Relaxed structures from a DFT study of Br on N's site in Al7BN8 (Cm)

They can include metastable forms and reference structures, such as a clean host or a free molecule. Learned potentials proposed many of the starting structures, and made any amorphous part.

A periodic cell (Al42B6BrN47, charge +2), relaxed in r2SCAN with forces of up to 0.33 eV/Å left:
96
Lattice="9.7657 0 0.0055 4.8829 -9.1373 0.0027 -0.0177 0 -10.5579" pbc="T T T"
Al 4.852 -2.995 -10.551
N 12.83 -6.088 -10.534
Al 9.892 -3.09 -10.531
N 8.015 -3.041 -10.531
Al 2.485 -1.483 -9.651
Br 5.59 -7.666 -9.628
Al 8.041 -7.637 -9.631
N 10.232 -7.581 -9.628
Al 12.184 -7.579 -9.634
Al 2.471 -4.578 -9.618
N 10.379 -4.594 -9.611
N 5.483 -4.501 -9.637
Al 7.378 -4.543 -9.645
N 5.484 -1.551 -9.607
Al 7.332 -1.602 -9.597
N 10.357 -1.523 -9.647
Al 9.824 -1.537 -7.85
N 7.982 -7.739 -7.751
Al 9.898 -7.615 -7.751
N 12.717 -7.506 -7.787
N 3.033 -4.697 -7.793
Al 4.946 -4.569 -7.845
Al 9.814 -4.551 -7.843
N 7.9 -4.452 -7.8
N 7.914 -1.663 -7.791
Al 4.923 -1.512 -7.842
N 3.009 -1.384 -7.799
Al 4.773 -7.606 -7.476
N 5.531 -6.071 -6.952
Al 7.382 -6.096 -6.969
N 10.59 -6.058 -6.986
B 12.188 -6.042 -6.96
B 7.323 -3.055 -6.989
Al 2.485 -3.042 -6.977
N 5.697 -3.042 -7.02
N 10.416 -3.044 -7.004
Al 7.353 -0.057 -6.956
N 0.808 -0.004 -6.984
B 2.467 -0.006 -6.977
N 5.535 -0.025 -6.969
N 12.754 -6.088 -5.392
N 7.862 -3.046 -5.404
N 2.972 -0.004 -5.392
Al 9.757 -3.055 -5.294
N 3.144 -3.049 -5.264
Al 5.016 -3.032 -5.269
Al 4.869 -0.003 -5.259
N 8.032 -0.001 -5.252
N 8.012 -6.088 -5.245
Al 9.882 -6.083 -5.236
Al 4.887 -6.049 -5.219
Al 0.14 -0.032 -5.211
N 5.491 -7.586 -4.358
Al 7.374 -7.578 -4.365
N 10.376 -7.636 -4.363
Al 12.254 -7.648 -4.37
N 5.512 -4.56 -4.36
Al 7.385 -4.591 -4.368
Al 2.488 -4.527 -4.373
N 10.377 -4.537 -4.359
Al 2.501 -1.568 -4.375
N 10.393 -1.58 -4.371
N 5.497 -1.497 -4.356
Al 7.375 -1.497 -4.368
Al 4.951 -7.626 -2.587
Al 9.824 -7.6 -2.597
Al 9.836 -4.574 -2.595
Al 4.963 -4.511 -2.622
Al 9.86 -1.559 -2.632
Al 4.945 -1.541 -2.595
N 12.804 -7.75 -2.519
N 7.908 -7.483 -2.514
N 7.924 -4.693 -2.52
N 3.052 -4.443 -2.522
N 3.033 -1.66 -2.528
N 7.938 -1.399 -2.516
N 10.591 -9.136 -1.78
N 5.708 -6.066 -1.773
N 10.434 -6.09 -1.751
N 0.656 -0.029 -1.761
B 7.305 0 -1.773
B 7.367 -6.082 -1.74
Al 12.256 -6.095 -1.741
N 10.593 -3.057 -1.729
B 2.459 -3.046 -1.725
N 5.543 -3.033 -1.7
Al 7.386 -3.046 -1.7
Al 2.508 -0.008 -1.709
Al 4.884 -5.8 -0.161
Al 9.565 -0.33 -0.206
N 7.934 -6.067 -0.136
Al 9.826 -6.012 -0.051
N 2.98 -3.051 -0.117
N 7.763 -0.01 -0.11
Al 5.097 -0.062 -0.031
N 3.217 -0.048 -0.015

A periodic cell (Al42B6BrN47), relaxed in r2SCAN with forces of up to 0.30 eV/Å left:
96
Lattice="9.7657 0 0.0055 4.8829 -9.1373 0.0027 -0.0177 0 -10.5579" pbc="T T T"
N 12.828 -6.144 -10.512
Al 9.886 -3.08 -10.527
Al 4.874 -2.994 -10.548
N 8.009 -3.008 -10.519
N 10.383 -1.538 -9.652
Br 5.69 -7.638 -9.636
Al 8.133 -7.65 -9.624
N 10.241 -7.593 -9.63
Al 2.473 -4.601 -9.606
N 10.379 -4.591 -9.609
N 5.48 -4.509 -9.637
Al 7.382 -4.535 -9.644
N 5.511 -1.553 -9.613
Al 2.498 -1.491 -9.643
Al 12.295 -7.737 -9.541
Al 7.389 -1.496 -9.529
Al 9.735 -1.474 -7.877
N 3.015 -4.626 -7.787
Al 4.921 -4.605 -7.84
N 7.879 -4.531 -7.801
Al 9.785 -4.525 -7.839
Al 4.957 -1.532 -7.843
N 3.039 -1.379 -7.796
N 8.021 -7.763 -7.739
Al 9.966 -7.599 -7.745
N 12.623 -7.263 -7.677
N 7.852 -1.878 -7.702
Al 4.669 -7.692 -7.557
Al 7.424 -0.073 -7.143
Al 7.356 -6.153 -6.975
N 5.492 -6.143 -6.976
N 10.545 -5.999 -6.963
N 5.663 -3.099 -7.005
B 7.308 -3.133 -6.975
Al 2.464 -3.002 -6.981
N 10.391 -3.001 -7.012
N 0.855 -0.004 -6.976
B 2.487 -0.004 -6.989
N 5.576 -0.036 -6.988
B 12.166 -5.975 -6.94
N 12.738 -6.04 -5.353
N 7.851 -3.101 -5.375
N 2.994 -0.009 -5.379
Al 4.987 -3.057 -5.271
Al 9.743 -3.05 -5.296
N 3.115 -3.044 -5.252
Al 4.891 -0.012 -5.289
N 8.031 -0.005 -5.337
Al 4.868 -6.076 -5.239
N 7.982 -6.105 -5.236
Al 9.851 -6.068 -5.237
Al 0.137 -0.03 -5.235
N 5.491 -7.601 -4.351
Al 7.368 -7.598 -4.359
N 10.368 -7.632 -4.39
Al 12.253 -7.644 -4.438
N 5.493 -4.584 -4.356
Al 2.493 -1.559 -4.37
N 10.387 -1.571 -4.363
N 5.492 -1.515 -4.383
Al 7.375 -1.509 -4.437
Al 7.367 -4.611 -4.349
Al 2.474 -4.521 -4.348
N 10.361 -4.53 -4.345
N 12.796 -7.746 -2.597
Al 4.939 -7.644 -2.586
Al 9.818 -7.607 -2.62
Al 9.828 -4.576 -2.584
Al 4.955 -4.524 -2.613
Al 4.933 -1.548 -2.62
Al 9.84 -1.549 -2.619
N 7.923 -1.422 -2.599
N 7.904 -7.492 -2.509
N 7.916 -4.701 -2.502
N 3.044 -4.45 -2.499
N 3.021 -1.666 -2.525
B 7.302 -0.013 -1.857
N 5.697 -6.074 -1.766
N 10.439 -6.102 -1.761
N 5.679 -0.007 -1.846
B 7.382 -6.085 -1.719
Al 12.262 -6.135 -1.734
B 2.459 -3.06 -1.71
N 10.586 -3.062 -1.726
N 5.54 -3.033 -1.713
Al 7.386 -3.025 -1.697
N 0.634 -0.034 -1.715
Al 2.497 -0.017 -1.688
N 7.716 -0.017 -0.34
Al 4.871 -5.813 -0.152
N 7.966 -6.063 -0.147
N 2.995 -3.067 -0.116
Al 9.523 -0.282 -0.111
Al 5.154 -0.069 -0.057
Al 9.865 -6.025 -0.045
N 3.248 -0.064 -0.016

A periodic cell (Al42B6BrN47, charge -2), relaxed in r2SCAN with forces of up to 0.35 eV/Å left:
96
Lattice="9.7657 0 0.0055 4.8829 -9.1373 0.0027 -0.0177 0 -10.5579" pbc="T T T"
N 8.086 -9.095 -10.514
N 12.864 -6.138 -10.516
N 8.008 -3.059 -10.498
Al 9.883 -3.082 -10.521
Al 4.905 -3.002 -10.536
N 10.401 -1.544 -9.651
Br 5.692 -7.613 -9.644
N 10.348 -7.608 -9.634
Al 7.463 -4.701 -9.571
Al 2.494 -4.603 -9.603
N 10.413 -4.577 -9.627
N 5.512 -4.516 -9.637
Al 2.516 -1.454 -9.631
N 5.501 -1.539 -9.613
Al 12.322 -7.752 -9.544
Al 8.044 -7.432 -9.505
Al 7.387 -1.518 -9.536
Al 9.719 -4.595 -7.873
Al 9.731 -1.498 -7.88
Al 9.882 -7.574 -7.781
N 3.04 -4.652 -7.78
Al 4.963 -4.596 -7.841
Al 4.941 -1.515 -7.838
N 3.032 -1.447 -7.784
N 12.67 -7.283 -7.658
N 7.831 -4.339 -7.684
N 7.839 -1.795 -7.688
N 7.97 -7.961 -7.638
Al 4.716 -7.699 -7.575
Al 7.433 -6.158 -7.163
Al 7.408 -0.026 -7.123
N 5.529 -6.145 -6.999
N 10.577 -6.015 -6.953
N 5.64 -3.055 -6.993
B 7.314 -3.065 -6.954
Al 2.45 -3.047 -6.982
N 10.375 -3.046 -7.024
N 0.826 -0.053 -6.958
B 2.489 -0.074 -6.957
N 5.563 -0.007 -6.99
B 12.183 -5.996 -6.941
N 7.849 -3.05 -5.351
Al 4.896 -6.08 -5.27
N 7.982 -6.107 -5.311
Al 9.845 -6.076 -5.251
N 12.76 -6.047 -5.342
Al 9.737 -3.058 -5.303
Al 4.967 -3.044 -5.274
N 2.986 -0.06 -5.337
Al 4.88 -0.008 -5.289
N 8.012 -0.003 -5.309
N 3.094 -3.053 -5.235
Al 0.116 -0.047 -5.231
N 5.486 -7.61 -4.37
Al 7.368 -7.604 -4.422
N 10.371 -7.631 -4.386
Al 12.252 -7.638 -4.427
N 5.492 -4.577 -4.383
Al 7.371 -4.605 -4.42
N 5.478 -1.511 -4.367
Al 7.361 -1.502 -4.408
Al 2.472 -4.537 -4.343
N 10.365 -4.54 -4.349
Al 2.481 -1.573 -4.334
N 10.374 -1.582 -4.344
N 12.792 -7.746 -2.593
Al 4.937 -7.646 -2.6
Al 9.811 -7.601 -2.617
N 7.901 -7.509 -2.59
N 7.917 -4.677 -2.594
Al 9.825 -4.585 -2.586
Al 4.957 -4.524 -2.636
Al 4.93 -1.543 -2.599
Al 9.831 -1.544 -2.595
N 7.913 -1.427 -2.582
N 3.046 -4.447 -2.499
N 3.019 -1.66 -2.488
N 5.681 -6.071 -1.818
B 7.402 -6.079 -1.814
N 5.66 -0.004 -1.825
B 7.293 -0.028 -1.841
Al 7.382 -9.112 -1.655
N 10.441 -6.102 -1.746
Al 12.262 -6.135 -1.717
Al 7.394 -3.058 -1.688
N 10.585 -3.063 -1.724
B 2.467 -3.047 -1.691
N 5.545 -3.042 -1.716
N 0.629 -0.025 -1.701
N 7.945 -6.057 -0.38
N 7.723 -0.04 -0.357
Al 4.907 -5.8 -0.175
N 3.018 -3.049 -0.114
Al 9.519 -0.266 -0.068
Al 9.821 -6.04 -0.002
Al 5.107 -0.026 -0.022

A periodic cell (Al42B6BrN47, charge -1, atomic moments summing to 0.4 μB), relaxed in r2SCAN with forces of up to 0.12 eV/Å left:
96
Lattice="9.7657 0 0.0055 4.8829 -9.1373 0.0027 -0.0177 0 -10.5579" pbc="T T T"
N 12.845 -6.142 -10.513
Al 9.884 -3.076 -10.526
Al 4.891 -3 -10.545
N 8.008 -3.031 -10.512
N 3.21 -0.003 -10.541
Br 5.715 -7.624 -9.636
N 10.291 -7.603 -9.633
Al 8.101 -7.536 -9.56
Al 2.483 -4.602 -9.606
Al 7.425 -4.606 -9.622
N 10.395 -4.578 -9.619
N 5.5 -4.513 -9.638
Al 2.508 -1.47 -9.633
N 5.503 -1.546 -9.616
N 10.393 -1.539 -9.65
Al 12.303 -7.743 -9.542
Al 7.386 -1.508 -9.538
Al 9.757 -4.559 -7.855
Al 9.732 -1.486 -7.877
Al 9.924 -7.589 -7.76
N 3.024 -4.641 -7.784
Al 4.938 -4.604 -7.842
Al 4.951 -1.527 -7.841
N 3.038 -1.416 -7.787
N 7.995 -7.88 -7.671
N 12.644 -7.274 -7.667
N 7.854 -4.431 -7.74
N 7.843 -1.838 -7.699
Al 4.688 -7.702 -7.56
Al 7.393 -6.162 -7.056
Al 7.415 -0.051 -7.131
N 5.512 -6.147 -6.99
N 10.558 -6.009 -6.956
N 5.65 -3.082 -7.002
B 7.314 -3.107 -6.976
Al 2.457 -3.025 -6.98
N 10.383 -3.025 -7.017
N 0.841 -0.032 -6.965
B 2.493 -0.038 -6.969
N 5.568 -0.024 -6.989
B 12.174 -5.989 -6.942
N 7.848 -3.078 -5.369
N 2.99 -0.039 -5.352
Al 4.88 -6.082 -5.256
N 7.981 -6.107 -5.271
N 12.747 -6.044 -5.348
Al 4.976 -3.052 -5.274
Al 9.738 -3.054 -5.299
Al 4.885 -0.011 -5.287
N 8.022 -0.005 -5.322
Al 9.848 -6.073 -5.24
N 3.103 -3.048 -5.243
Al 0.126 -0.039 -5.232
N 5.489 -7.606 -4.359
Al 7.368 -7.604 -4.388
N 10.37 -7.632 -4.387
Al 12.253 -7.643 -4.433
N 5.491 -4.583 -4.373
Al 7.368 -4.608 -4.386
N 10.38 -1.577 -4.351
N 5.487 -1.515 -4.376
Al 7.369 -1.507 -4.426
Al 2.474 -4.529 -4.344
N 10.364 -4.535 -4.348
Al 2.488 -1.567 -4.346
N 12.792 -7.746 -2.595
Al 4.936 -7.644 -2.593
Al 9.816 -7.603 -2.617
N 7.904 -7.498 -2.552
N 7.918 -4.685 -2.554
Al 9.828 -4.578 -2.585
Al 4.955 -4.525 -2.628
Al 4.933 -1.547 -2.611
Al 9.834 -1.543 -2.603
N 7.916 -1.423 -2.592
N 3.045 -4.447 -2.499
N 3.022 -1.661 -2.501
N 5.686 -6.071 -1.796
B 7.397 -6.078 -1.768
N 10.442 -6.1 -1.753
N 5.669 -0.007 -1.833
B 7.298 -0.022 -1.846
Al 7.38 -9.128 -1.67
Al 12.264 -6.133 -1.725
B 2.465 -3.05 -1.699
N 10.587 -3.06 -1.725
N 5.544 -3.039 -1.717
Al 7.391 -3.04 -1.697
N 0.632 -0.026 -1.706
N 7.954 -6.053 -0.287
N 7.72 -0.028 -0.347
Al 4.884 -5.796 -0.171
N 3.006 -3.054 -0.112
Al 9.521 -0.277 -0.089
Al 9.844 -6.028 -0.024
Al 5.12 -0.047 -0.039

A periodic cell (Al42B6BrN47, charge +1, atomic moments summing to 0.4 μB), relaxed in r2SCAN with forces of up to 0.23 eV/Å left:
96
Lattice="9.7657 0 0.0055 4.8829 -9.1373 0.0027 -0.0177 0 -10.5579" pbc="T T T"
Al 4.866 -2.995 -10.552
N 8.063 -9.122 -10.539
N 12.842 -6.084 -10.538
N 8.012 -3.058 -10.528
Al 9.889 -3.088 -10.532
Br 5.589 -7.658 -9.639
N 10.278 -7.587 -9.635
Al 12.199 -7.581 -9.632
Al 8.025 -7.524 -9.571
Al 2.478 -4.572 -9.619
Al 7.416 -4.608 -9.622
N 10.392 -4.584 -9.625
N 5.498 -4.501 -9.642
Al 7.327 -1.607 -9.601
Al 2.49 -1.459 -9.647
N 5.475 -1.54 -9.614
N 10.358 -1.521 -9.649
Al 4.965 -4.563 -7.85
Al 9.77 -4.59 -7.867
Al 9.815 -1.554 -7.852
Al 9.856 -7.593 -7.773
N 12.739 -7.502 -7.784
N 3.045 -4.707 -7.794
N 7.869 -4.34 -7.753
N 7.907 -1.629 -7.797
Al 4.913 -1.502 -7.843
N 3.005 -1.425 -7.797
N 7.947 -7.873 -7.691
Al 4.794 -7.615 -7.475
Al 7.426 -6.105 -7.072
N 5.553 -6.073 -6.97
N 10.608 -6.064 -6.983
B 12.2 -6.045 -6.967
Al 2.478 -3.064 -6.982
N 10.406 -3.072 -7.015
N 5.681 -3.019 -7.017
B 7.321 -3.024 -6.988
N 0.793 -0.033 -6.978
B 2.47 -0.042 -6.967
N 5.528 -0.007 -6.976
Al 7.346 -0.036 -6.961
N 12.767 -6.088 -5.393
N 7.858 -3.019 -5.396
N 2.968 -0.032 -5.371
N 8.011 -6.089 -5.295
N 3.132 -3.052 -5.259
Al 9.751 -3.062 -5.303
Al 5.005 -3.023 -5.275
Al 4.864 -0.001 -5.264
N 12.905 -9.135 -5.246
Al 9.879 -6.085 -5.249
Al 4.902 -6.048 -5.241
Al 0.131 -0.04 -5.214
N 5.489 -7.589 -4.375
Al 7.375 -7.581 -4.402
N 10.377 -7.634 -4.365
Al 12.255 -7.641 -4.373
N 5.512 -4.555 -4.378
Al 7.388 -4.587 -4.411
Al 2.489 -4.534 -4.374
N 10.381 -4.542 -4.364
Al 2.499 -1.574 -4.359
N 10.388 -1.587 -4.369
N 5.492 -1.492 -4.351
Al 7.37 -1.492 -4.361
Al 4.949 -7.624 -2.603
Al 9.821 -7.594 -2.599
N 7.907 -7.489 -2.56
N 7.924 -4.676 -2.571
Al 9.832 -4.576 -2.602
Al 4.962 -4.509 -2.639
Al 9.855 -1.557 -2.63
Al 4.942 -1.534 -2.589
N 12.8 -7.748 -2.521
N 3.051 -4.439 -2.524
N 3.03 -1.654 -2.509
N 7.932 -1.395 -2.51
N 10.586 -9.131 -1.774
N 5.694 -6.063 -1.806
B 7.377 -6.078 -1.784
N 0.658 -0.023 -1.77
B 7.305 0 -1.768
Al 7.396 -9.121 -1.694
N 10.432 -6.087 -1.744
Al 12.254 -6.091 -1.737
Al 7.388 -3.058 -1.701
N 10.591 -3.054 -1.732
B 2.462 -3.036 -1.715
N 5.544 -3.034 -1.71
N 7.916 -6.06 -0.275
Al 4.896 -5.785 -0.181
Al 9.575 -0.329 -0.21
N 2.99 -3.036 -0.118
N 7.778 -0.014 -0.114
Al 9.802 -6.019 -0.031
Al 5.073 -0.038 -0.02

A periodic cell (Al42B6BrN47, charge +2), relaxed in r2SCAN with forces of up to 0.32 eV/Å left:
96
Lattice="9.7657 0 0.0055 4.8829 -9.1373 0.0027 -0.0177 0 -10.5579" pbc="T T T"
Al 4.998 -6.087 -10.551
Al 9.884 -9.136 -10.544
N 12.895 -6.085 -10.533
N 8.012 -3.053 -10.536
Al 9.882 -3.05 -10.548
N 3.132 -0.001 -10.541
N 5.485 -7.64 -9.663
Al 7.342 -7.644 -9.699
N 10.375 -7.559 -9.68
Al 12.268 -7.577 -9.656
Al 2.482 -4.606 -9.651
N 5.492 -1.576 -9.684
Al 7.385 -1.562 -9.659
Al 2.46 -1.495 -9.701
N 10.368 -1.497 -9.66
N 10.365 -4.588 -9.623
N 5.482 -4.548 -9.625
Al 7.365 -4.534 -9.648
Al 9.684 -7.289 -8.04
Al 4.803 -1.847 -8.044
Al 5.014 -7.571 -7.892
Al 4.942 -4.635 -7.856
Al 9.825 -4.502 -7.854
Al 9.897 -1.566 -7.89
N 7.872 -7.713 -7.819
N 12.854 -7.472 -7.813
N 3.032 -4.7 -7.798
N 7.915 -4.439 -7.795
N 7.971 -1.666 -7.817
N 2.993 -1.431 -7.823
N 5.677 -9.135 -7.013
Br 10.448 -9.136 -6.982
N 5.54 -6.099 -6.973
Al 7.358 -6.058 -6.953
N 10.582 -6.05 -7.014
B 12.235 -6.075 -6.986
Al 2.474 -3.081 -6.955
N 5.7 -3.084 -7.016
B 7.349 -3.064 -6.989
N 10.422 -3.038 -6.97
B 2.428 0 -7
Al 7.868 -0.001 -6.991
N 12.728 -6.098 -5.405
N 7.845 -3.042 -5.408
N 2.919 -0.001 -5.366
Al 4.861 -6.093 -5.269
N 3.138 -3.048 -5.252
Al 9.743 -3.046 -5.266
N 8.019 -6.089 -5.249
Al 9.89 -6.081 -5.243
Al 5.009 -3.056 -5.244
Al 0.195 0.001 -5.199
N 8.075 -0.001 -5.213
Al 9.592 -9.136 -4.877
N 5.494 -4.602 -4.365
Al 7.372 -4.597 -4.36
Al 2.489 -4.542 -4.363
N 10.377 -4.536 -4.362
N 5.486 -7.568 -4.335
N 10.385 -7.616 -4.312
Al 12.275 -7.647 -4.345
Al 7.339 -7.535 -4.331
Al 2.454 -1.604 -4.334
N 10.367 -1.569 -4.333
N 5.501 -1.519 -4.314
Al 7.391 -1.492 -4.348
Al 4.947 -7.624 -2.56
Al 4.957 -4.57 -2.592
Al 9.839 -4.566 -2.59
Al 9.831 -1.514 -2.557
N 12.799 -7.742 -2.506
Al 9.845 -7.571 -2.526
N 7.93 -7.488 -2.514
N 7.924 -4.698 -2.525
N 3.042 -4.443 -2.528
N 3.046 -1.652 -2.518
Al 4.963 -1.566 -2.527
N 7.919 -1.398 -2.509
N 10.586 -9.136 -1.737
N 5.713 -6.088 -1.74
B 7.336 -6.078 -1.723
N 10.441 -6.059 -1.72
Al 12.275 -6.084 -1.699
B 2.454 -3.062 -1.727
N 5.559 -3.078 -1.723
Al 7.394 -3.056 -1.702
N 10.596 -3.047 -1.737
N 0.664 0.001 -1.721
Al 2.502 -0.002 -1.711
B 7.337 -0.002 -1.719
N 7.87 -6.083 -0.122
N 2.987 -3.057 -0.126
N 7.858 -0.001 -0.116
Al 9.765 -6.049 -0.04
Al 4.883 -3.088 -0.043
Al 9.756 0 -0.011

A periodic cell (Al42B6BrN47), relaxed in r2SCAN with forces of up to 0.25 eV/Å left:
96
Lattice="9.7657 0 0.0055 4.8829 -9.1373 0.0027 -0.0177 0 -10.5579" pbc="T T T"
Al 9.905 -3.049 -10.551
Al 5.001 -6.092 -10.549
N 12.896 -6.068 -10.526
Al 4.819 -3.086 -10.524
N 8.028 -3.053 -10.524
N 3.132 -0.014 -10.538
Al 5.004 -0.006 -10.529
N 5.483 -7.644 -9.659
Al 7.345 -7.648 -9.689
N 10.372 -7.555 -9.671
Al 2.515 -1.555 -9.655
N 5.522 -1.549 -9.678
N 10.399 -1.503 -9.662
Al 12.269 -7.569 -9.647
N 5.518 -4.589 -9.642
N 10.394 -4.58 -9.625
Al 2.543 -4.538 -9.603
Al 7.378 -4.538 -9.632
Al 7.388 -1.563 -9.635
Al 4.626 -2.03 -8.123
Al 9.668 -7.331 -8.018
Al 4.98 -7.534 -7.886
Al 4.836 -4.536 -7.891
Al 9.95 -1.55 -7.88
N 7.848 -7.642 -7.819
N 12.83 -7.531 -7.811
Al 9.867 -4.518 -7.847
N 7.954 -4.429 -7.788
N 8.016 -1.68 -7.809
N 2.946 -4.902 -7.728
N 2.914 -1.201 -7.737
Al 2.572 -3.092 -7.101
N 5.621 -9.081 -6.996
B 7.289 -9.076 -7.003
N 10.544 -6.104 -6.989
B 12.2 -6.148 -6.977
N 5.506 -6.037 -6.994
Al 7.33 -6.011 -6.961
N 5.785 -3.07 -6.993
B 7.372 -3.059 -6.986
N 10.482 -3.042 -6.988
Br 5.54 -0.097 -7.031
Al 7.863 -0.036 -6.982
N 12.722 -6.138 -5.377
N 7.892 -3.039 -5.38
N 7.801 -9.094 -5.331
Al 4.854 -6.076 -5.28
N 3.153 -3.05 -5.308
Al 5.028 -3.05 -5.271
Al 9.785 -3.043 -5.29
Al 5.063 -9.119 -5.195
N 7.998 -6.078 -5.242
Al 9.869 -6.091 -5.24
N 8.059 -0.006 -5.193
Al 4.72 0 -4.91
N 5.499 -4.589 -4.355
Al 7.375 -4.582 -4.354
Al 2.498 -4.546 -4.412
N 10.382 -4.544 -4.373
Al 2.472 -1.593 -4.388
Al 12.264 -7.654 -4.328
N 5.478 -7.553 -4.328
N 10.374 -7.621 -4.301
Al 7.335 -7.527 -4.318
N 10.38 -1.556 -4.349
N 5.507 -1.519 -4.304
Al 7.395 -1.503 -4.339
Al 4.946 -7.619 -2.554
Al 4.953 -4.559 -2.583
Al 9.838 -4.566 -2.601
N 3.04 -4.456 -2.578
N 3.046 -1.64 -2.567
Al 9.834 -1.515 -2.573
N 12.799 -7.744 -2.491
Al 9.841 -7.578 -2.516
N 7.927 -7.481 -2.5
N 7.924 -4.692 -2.518
Al 4.958 -1.571 -2.519
N 7.921 -1.401 -2.5
B 2.45 -3.065 -1.769
N 10.575 -3.047 -1.767
N 10.588 -9.135 -1.726
N 5.715 -6.09 -1.739
B 7.346 -6.081 -1.71
N 10.443 -6.057 -1.722
Al 12.28 -6.067 -1.696
N 5.545 -3.075 -1.684
Al 7.383 -3.054 -1.677
N 0.666 -0.002 -1.726
Al 2.508 -0.017 -1.71
B 7.344 0.001 -1.7
N 2.951 -3.059 -0.273
N 12.759 -9.135 -0.112
N 7.889 -6.087 -0.126
Al 9.788 -6.04 -0.026
Al 0.009 -0.011 -0.008

A periodic cell (Al42B6BrN47, charge -2), relaxed in r2SCAN with forces of up to 0.31 eV/Å left:
96
Lattice="9.7657 0 0.0055 4.8829 -9.1373 0.0027 -0.0177 0 -10.5579" pbc="T T T"
Al 4.991 -6.071 -10.552
Al 9.896 -9.128 -10.533
Al 9.701 -6.059 -10.515
N 12.883 -6.093 -10.512
Al 9.865 -3.057 -10.547
N 7.992 -3.046 -10.53
N 5.507 -7.626 -9.693
Al 7.385 -7.615 -9.713
N 10.403 -7.595 -9.653
N 5.49 -1.57 -9.665
Al 2.469 -1.503 -9.74
N 10.367 -1.5 -9.675
Al 12.271 -7.585 -9.618
Al 2.484 -4.608 -9.614
Al 7.399 -4.556 -9.598
N 10.391 -4.553 -9.635
N 5.493 -4.541 -9.627
Al 7.381 -1.548 -9.648
Al 9.523 -7.122 -8.086
Al 4.792 -1.769 -8.006
Al 5.073 -7.589 -7.901
Al 9.705 -4.646 -7.882
Al 9.854 -1.612 -7.9
N 2.964 -1.512 -7.876
N 7.774 -7.939 -7.826
N 12.908 -7.461 -7.803
N 3.082 -4.713 -7.78
Al 4.989 -4.61 -7.845
N 7.933 -1.606 -7.816
N 7.818 -4.228 -7.736
Al 7.488 -6.058 -7.103
B 2.41 -0.064 -7.056
Al 12.738 -9.1 -6.966
N 5.619 -6.097 -7.004
N 10.714 -6.073 -6.976
B 12.279 -6.08 -6.963
Al 2.454 -3.117 -6.968
N 10.388 -3.112 -7.007
N 5.655 -3.03 -6.997
B 7.317 -2.985 -6.984
N 0.693 -0.058 -7.043
Br 10.396 -9.043 -6.914
N 2.859 -0.056 -5.531
N 12.816 -6.097 -5.374
N 7.862 -3.006 -5.389
Al 4.939 -6.1 -5.29
N 8.047 -6.104 -5.297
Al 9.93 -6.099 -5.263
Al 9.76 -3.059 -5.278
N 12.979 -9.131 -5.184
N 3.119 -3.05 -5.243
Al 4.994 -3.039 -5.239
Al 0.227 -0.018 -5.215
Al 4.567 -0.001 -4.652
Al 2.5 -4.556 -4.353
N 5.508 -4.593 -4.373
Al 7.391 -4.596 -4.401
N 5.531 -7.582 -4.35
Al 7.409 -7.599 -4.333
N 10.439 -7.588 -4.307
Al 12.297 -7.638 -4.328
N 10.384 -4.549 -4.348
Al 2.502 -1.554 -4.291
N 10.388 -1.586 -4.333
N 5.536 -1.547 -4.321
Al 7.394 -1.482 -4.331
Al 4.989 -7.61 -2.571
Al 9.751 -7.643 -2.552
N 7.907 -4.622 -2.561
Al 9.815 -4.61 -2.574
Al 4.937 -4.54 -2.598
Al 4.867 -1.478 -2.561
Al 9.867 -1.53 -2.557
N 12.837 -7.749 -2.486
N 7.847 -7.292 -2.467
N 3.026 -4.509 -2.517
N 7.952 -1.383 -2.491
N 2.97 -1.848 -2.433
Al 7.488 -9.129 -1.871
N 0.719 0.001 -1.753
N 10.397 -6.114 -1.687
Al 12.241 -6.127 -1.678
N 5.658 -6.042 -1.746
B 7.311 -6.023 -1.73
B 2.436 -3.119 -1.702
N 10.561 -3.094 -1.723
N 5.531 -3.023 -1.738
Al 7.373 -3.022 -1.71
N 5.77 -0.003 -1.691
B 7.368 -0.001 -1.698
N 7.823 -6.034 -0.198
N 12.793 -9.136 -0.093
N 2.996 -3.092 -0.104
N 3.161 0.001 -0.054
Al 4.923 -9.128 -0.038
Al 4.889 -3.079 -0.038
